DFT results

crystal & space group & system & functional & remark & net spin moment [μ_B/atom] \\
\hline
tetragonal FeCo$_{2}$Ni & I-4m2, #119 & - & rMS-RPBEl & - & 1.66 \\
trigonal Gd$_{2}$CN$_{2}$O$_{2}$ & P-3m1, #164 & - & HSE06 hybrid DFT & - & 2.00 \\
monoclinic Mn$_{2}$TiS$_{4}$ & Cm, #8 & biaxial ε$_{∥}$ = +1.6%, (001) plane & WC & - & 1.30 \\
orthorhombic Rh$_{2}$Ni$_{3}$ & Immm, #71 & (001) biaxial strain, ε$_{∥}$ = +1.5%, ε$_{⊥}$ = 0 & DFT (PBEsol) & doubtful & 0.45 \\
monoclinic Mn$_{4}$FeGa & C2/m, #12 & - & r2SCAN meta-GGA & - & 2.85 \\
tetragonal ScPtCo$_{2}$ & P4/mmm, #123 & - & r²SCAN+SOC & - & 0.70 \\
rhombohedral MnF$_{6}$ & R-3, #148 & - & DFT-LDA & - & 0.14 \\
IrNi4Ag & P3m1 & - & HISS & - & 0.77 \\